DFT results

Mg8V5O16 [P1] by r2SCAN+U with independent particles and r2SCAN+U's gap, where absorption reaches 1 per μm → photon energy at which absorption reaches 1 per μm 0.73 eV
Cr8O21 [No. 2], gap: own, wavelength: 612, thickness: 500 by r2SCAN with independent particles and r2SCAN's gap, where absorption reaches 1 per μm (remark: by direct transitions alone, 0.06 eV above the indirect gap) → photon energy at which absorption reaches 1 per μm 1.22 eV